Calculated properties

Tl5Bi3O in I4/mcm, (114) surface; r2SCAN+rVV10 (remark: perhaps lowered by a distortion); surface energy 0.34 J m⁻²
VCu2O4 in No. 141, (101) face; r2SCAN; surface energy 0.80 J m⁻²
Be4BPS4 in No. 31, (100) face; r2SCAN; surface energy 0.88 J m⁻²
TaMg2La2Sr2SbO12 in No. 4, (11-2) face; r2SCAN; surface energy 1.49 J m⁻²
α-quartz BeF2 in P3121, (10-10) surface; r2SCAN+rVV10; surface energy 1.03 J m⁻²
SnBeMg15Si15As32 in No. 1, (1-10) face; r2SCAN; surface energy 0.72 J m⁻²
Tl2CS3 in No. 63, (201) face; r2SCAN+rVV10 (remark: perhaps lowered by a distortion); surface energy 0.22 J m⁻²
CdIr5NiMgB2 in No. 10, (001) face; r2SCAN; surface energy 1.98 J m⁻²